Simulation summary

We ran r²SCAN on Ba2SrW2O9 [R-3m] (+3.38% shear strain between [1-100] and [0001]) and found that its elastic strain energy is 2.798 meV/atom and its stress in shear is 1.950 GPa.

We ran MACE-MPA-0 (machine-learned potential) on osmium disilicide [Fm3̄m] and found that its lowest zone-center optical phonon frequency (negative if imaginary) is 211.3 1/cm.

When BaRaCaWO₆ [F4̄3m] is calculated with vdW-DF2 (remark: doubtful), the hole effective mass mh* harmonically averaged over directions is 2.098 m_0.

When CdNiC₂O₆ [R3̄] (+2% isotropic strain within the (0001) plane) is calculated with HSE, the lattice strain Δd/d0 of the (0001) planes is -2.266 %.

We ran HSE on the barium iridium oxide Ba₂IrO₄ [I4/mmm] (uniaxial [110] strain of -1.5%, laterally clamped) and found that its lowest zone-center optical phonon frequency (negative if imaginary) is 94.21 1/cm.

When Sr₂MnO₂Cl₂ [I4/mmm] is calculated with sX-LDA, the maximum spin magnetic moment on a single atom is 4.655 Bohr magnetons.

When W₂SnS₃Se₃ [Cm] (-1.6% isotropic strain within the (001) plane) is calculated with r2SCAN+D3(BJ), the volume is 20.5 A^3/atom.

We ran GGA-PBEsol on the beryllium zinc selenide BeZnSe₂ [P4̄m2] (remark: without LO-TO splitting) and found that its highest-frequency Γ mode without LO–TO splitting is 516 1/cm.

We ran PET-MAD-S 1.6 (machine-learned potential) on Ca2SnF8 [C2/m] and found that its enthalpy of formation is -3.57 eV/atom.

When ScRu3B2 [P6/mmm] (on the lattice of LuRu3B2) is calculated with r²SCAN, the (ρλ)_c is 8.508 10⁻¹⁶ Ω m².

We ran r2SCAN+D3(BJ) on wurtzite-derived Mg₂PN₃ (-1% [001] uniaxial strain) and found that its elastic strain energy is 0.531 meV/atom and its stress along the uniaxial loading direction (positive for tension) is -1.613 GPa.

We ran r2SCAN-L on Ir2PtZn4 [Cmmm] (remark: doubtful: it includes the strain energy of another functional's geometry) and found that its enthalpy of formation is -0.31 eV/atom.